First-principles data

1. Σ19 (331)[1-10] symmetric tilt grain boundary in fcc Au: PBEsol + Landauer transport (remark: the same calculation in r2SCAN missed its lab check) resistance–area product (RA) 0.336 fΩ m², mean electron reflectivity 22.9 %, conductance per area from the Landauer formula 0.6832 ×10¹⁵ S/m²
2. the Σ15 (5-12)[11-2] symmetric tilt grain boundary in fluorite NiSi2: LAK + Landauer transport (remark: the same calculation in r2SCAN missed its lab check on pure metals' clean boundaries) resistance–area product (RA) 3.96 fΩ m², mean electron reflectivity 67.1 %, conductance per area from the Landauer formula 0.1697 ×10¹⁵ S/m²
3. fcc-Cu(111)/hcp-Ru(0001)/fcc-Cu(111) with a 2-atomic-layer Ru film, listed from the bottom up, coherent, strained by up to 6.5%, close-packed rows parallel, the two leads aligned: PBEsol + Landauer transport (remark: the same calculation in r2SCAN missed its lab check on sharp joins of pure metals; an idealized interface; a layer is distorted or partly rebuilt) resistance–area product (RA) 0.852 fΩ m², mean electron reflectivity 48.7 %, conductance per area from the Landauer formula 0.5719 ×10¹⁵ S/m²
4. Σ73 (1 1 12)[1-10] symmetric tilt grain boundary in bcc W: LAK + Landauer transport (remark: the same calculation in r2SCAN missed its lab check) resistance–area product (RA) 0.942 fΩ m², mean electron reflectivity 42.3 %, conductance per area from the Landauer formula 0.4489 ×10¹⁵ S/m²
5. Σ37 (750)[001] symmetric tilt grain boundary in fcc Al: PBEsol + Landauer transport (remark: the same calculation in r2SCAN missed its lab check) resistance–area product (RA) 0.332 fΩ m², mean electron reflectivity 32.7 %, conductance per area from the Landauer formula 0.9857 ×10¹⁵ S/m²
6. bcc Mo(110) / C54 TiSi2(001) junction, lowermost crystal listed first, lattice-matched at 11:4 surface cells with up to 2% strain, close-packed rows rotated in plane by 12° from the preceding crystal's, axes a, b, c in order of increasing length: LAK + Landauer transport (remark: the same calculation in r2SCAN missed its lab check on sharp joins of pure metals; an idealized interface) resistance–area product (RA) 1.81 fΩ m², ⟨R⟩ for electrons impinging from the bottom Mo lead 71.6 %, average electron reflection probability on incidence from the upper TiSi2 41.5 %, conductance per area from the Landauer formula 0.3124 ×10¹⁵ S/m²
7. hcp Ru(0001) / D022 Al3Ta(112) junction, bottom-up sequence, lattice matching 13:3 (surface cells), largest strain 2%, in-plane rotation of close-packed rows 21° per successive crystal: PBEsol + Landauer transport (remark: the same calculation in r2SCAN missed its lab check on sharp joins of pure metals; an idealized interface; sensitive to the cell, as the crystal has few channels) resistance–area product (RA) 6.56 fΩ m², ⟨R⟩ for electrons impinging from the bottom Ru lead 94.4 %, average electron reflection probability on incidence from the upper Al3Ta 29.3 %, conductance per area from the Landauer formula 0.09430 ×10¹⁵ S/m²
8. CsCl-type RhAl(110) / Si-terminated fluorite NiSi2(111) junction, listed from the bottom up, strained by up to 1.4%, each crystal's close-packed rows turned from the last one's by 9°: PBEsol + Landauer transport (remark: the same calculation in r2SCAN missed its lab check on sharp joins of pure metals; an idealized interface) resistance–area product (RA) 3.99 fΩ m², ⟨R⟩ for electrons incident from the bottom RhAl 60.7 %, average electron reflection probability on incidence from the upper NiSi2 72.4 %, conductance per area from the Landauer formula 0.1669 ×10¹⁵ S/m²
9. 49.1°[111] (0 1 -1)/(-4 5 -1) ATGB in fcc Ir: PBEsol + spin-orbit coupling + Landauer transport (remark: the same calculation in r2SCAN missed its lab check; a form of nearly equal energy has another resistance) resistance–area product (RA) 0.610 fΩ m², average electron reflection coefficient, incident from the (0 1 -1) grain 53.4 %, average electron reflection coefficient, incident from the (-4 5 -1) grain 54.6 %, conductance per area from the Landauer formula 0.8856 ×10¹⁵ S/m²
10. Σ11 (113)[1-10] symmetric tilt grain boundary in L12 Al3Sc: LAK + Landauer transport (remark: the same calculation in r2SCAN missed its lab check on pure metals' clean boundaries) resistance–area product (RA) 1.78 fΩ m², mean electron reflectivity 50.3 %, conductance per area from the Landauer formula 0.2831 ×10¹⁵ S/m²
11. the Σ19 (532)[-111] symmetric tilt grain boundary in fcc Rh: LAK + Landauer transport (remark: the same calculation in r2SCAN missed its lab check) resistance–area product (RA) 0.425 fΩ m², mean electron reflectivity 49.8 %, conductance per area from the Landauer formula 1.170 ×10¹⁵ S/m²
12. CsCl-type NiAl(110) / 4 atomic planes of hcp Ru(0001) / CsCl-type NiAl(110) junction, bottom-up layer order, 7:13:7 surface-cell ratio, up to 1.4% applied strain, close-packed rows parallel: PBEsol + Landauer transport (remark: the same calculation in r2SCAN missed its lab check on sharp joins of pure metals; an idealized interface) resistance–area product (RA) 1.46 fΩ m², mean electron reflectivity 60.2 %, conductance per area from the Landauer formula 0.4118 ×10¹⁵ S/m²
13. Σ99 (7 7 10)[1-10] symmetric tilt grain boundary in bcc Ta: r2SCAN + Landauer transport (remark: this method missed its lab check; may depend on the cell's size; may not be converged) resistance–area product (RA) 0.648 fΩ m², mean electron reflectivity 52.7 %, conductance per area from the Landauer formula 0.8129 ×10¹⁵ S/m²
14. fcc Cu(111) / ~15 Å melt-quenched TiN / fcc Cu(111) junction, minimum-energy sample among 3 small ones, layers listed bottom up, close-packed directions aligned, leads in twin orientation: LAK + Landauer transport (remark: the same calculation in r2SCAN missed its lab check on sharp joins of pure metals; a learned potential made the glass; the film is partly ordered) resistance–area product (RA) 5.03 fΩ m², mean electron reflectivity 84.9 %, conductance per area from the Landauer formula 0.1688 ×10¹⁵ S/m²
15. bcc Mo(110)/O (44.5 atoms/nm²)/bcc Mo(110) interface, bottom-to-top order, close-packed directions parallel: r2SCAN + Landauer transport (remark: this method missed its lab check on sharp joins of pure metals; an idealized interface; a lower structure may exist) resistance–area product (RA) 12.3 fΩ m², mean electron reflectivity 93.4 %, conductance per area from the Landauer formula 0.07610 ×10¹⁵ S/m²
16. Σ41 (338)[1-10] symmetric tilt grain boundary in bcc Nb: r2SCAN + Landauer transport (remark: this method missed its lab check; may not be converged) resistance–area product (RA) 0.634 fΩ m², mean electron reflectivity 54.6 %, conductance per area from the Landauer formula 0.8617 ×10¹⁵ S/m²
17. asymmetric 48.9° grain boundary (1 -4 0)/(-10 -2 7) (Σ51) in CsCl-type ScAl: r2SCAN + Landauer transport (remark: this method missed its lab check on pure metals' clean boundaries; a lower structure may exist; may depend on the cell's size) resistance–area product (RA) 4.16 fΩ m², average electron reflection coefficient, incident from the (1 -4 0) grain 61.1 %, average electron reflection coefficient, incident from the (-10 -2 7) grain 61.6 %, conductance per area from the Landauer formula 0.1476 ×10¹⁵ S/m²
18. CsCl-type NiAl(110) / 4 atomic planes of bcc Mo(110) / CsCl-type NiAl(110) junction, layers named in order from the bottom, domain matching 4:6:4 in surface cells, strain within 2.5%, close-packed rows offset in azimuth by 16° then 16° relative to the preceding layer: r2SCAN + Landauer transport (remark: this method missed its lab check on sharp joins of pure metals; an idealized interface) resistance–area product (RA) 1.85 fΩ m², mean electron reflectivity 66.1 %, conductance per area from the Landauer formula 0.3573 ×10¹⁵ S/m²
19. Σ27 (115)[1-10] symmetric tilt grain boundary in CsCl-type RhAl: r2SCAN + Landauer transport (remark: this method missed its lab check on pure metals' clean boundaries; may not be converged) resistance–area product (RA) 4.57 fΩ m², mean electron reflectivity 67.6 %, conductance per area from the Landauer formula 0.1479 ×10¹⁵ S/m²
20. the (118)[1-10] symmetric tilt grain boundary in C11b WSi2: LAK + Landauer transport (remark: the same calculation in r2SCAN missed its lab check on pure metals' clean boundaries; sensitive to the cell, as the crystal has few channels) resistance–area product (RA) 12.0 fΩ m², mean electron reflectivity 62.9 %, conductance per area from the Landauer formula 0.05252 ×10¹⁵ S/m²
21. the Ta-terminated rock-salt TaN(111) / fcc Al(111) junction, listed from the bottom up, matched at 13:16 surface cells, strained by up to 0.4%, each crystal's close-packed rows turned from the last one's by 14°: PBEsol + Landauer transport (remark: the same calculation in r2SCAN missed its lab check on sharp joins of pure metals; an idealized interface; may not be converged) resistance–area product (RA) 1.38 fΩ m², ⟨R⟩ for electrons incident from the bottom TaN 70.3 %, mean electron reflectance for downward incidence from the upper Al 66.4 %, conductance per area from the Landauer formula 0.4972 ×10¹⁵ S/m²
22. asymmetric 46.8° grain boundary (1 -12 8)/(14 -3 2) (Σ19) in CsCl-type NiAl: r2SCAN + Landauer transport (remark: this method missed its lab check on pure metals' clean boundaries; a form of nearly equal energy has another resistance) resistance–area product (RA) 0.775 fΩ m², average electron reflection coefficient, incident from the (1 -12 8) grain 45.0 %, average electron reflection coefficient, incident from the (14 -3 2) grain 42.9 %, conductance per area from the Landauer formula 0.5665 ×10¹⁵ S/m²
23. the Al-terminated θ-CuAl2(110) / 27.8 O atoms per nm² / Al2-terminated θ-CuAl2(110) junction, listed from the bottom up, close-packed rows parallel: r2SCAN + Landauer transport (remark: this method missed its lab check on sharp joins of pure metals; an idealized interface; may not be converged; tunneling, so only an order of magnitude; a lower structure may exist) resistance–area product (RA) 365 fΩ m², mean electron reflectivity 99.7 %, conductance per area from the Landauer formula 0.002730 ×10¹⁵ S/m²
24. (3 3 10)[1-10] symmetric tilt grain boundary in C11b MoSi2: LAK + Landauer transport (remark: the same calculation in r2SCAN missed its lab check on pure metals' clean boundaries; sensitive to the cell, as the crystal has few channels) resistance–area product (RA) 18.2 fΩ m², mean electron reflectivity 68.6 %, conductance per area from the Landauer formula 0.03766 ×10¹⁵ S/m²